* Cs2LiPO4 in Cmc21: DFT (r2SCAN) net spin moment 0.00 μB per atom
* SrWON2 in Pca21: r2SCAN+rVV10 net spin moment 0.00 μB per atom
* NaLaAl4Si4 in P-3m1: DFT (PBEsol) net spin moment 0.00 μB per atom
* Ba3InP3 in Cmce: DFT (r2SCAN) net spin moment 0.00 μB per atom
* TmAgSe2 in P-3m1: DFT (r2SCAN) (remark: 4f moments left out) net spin moment 0.00 μB per atom
* Ta2OsIrSi2 in Pmc21: DFT (r2SCAN) net spin moment 0.00 μB per atom
* LuOsSi3 in I4mm: DFT (r2SCAN) net spin moment 0.00 μB per atom
* Hf11Zr7N24 in Amm2: hybrid DFT (HSE06) net spin moment 0.00 μB per atom
* SmSbS3 in P21/c: DFT (r2SCAN) (remark: 4f moments left out) net spin moment 0.00 μB per atom
* Ga4SbAs3 in P-43m: r2SCAN+rVV10 net spin moment 0.00 μB per atom
* V2O5 in P4/n: r2SCAN+U+rVV10 net spin moment 0.00 μB per atom
* AgSbTe3 in R-3m: r2SCAN+rVV10 net spin moment 0.00 μB per atom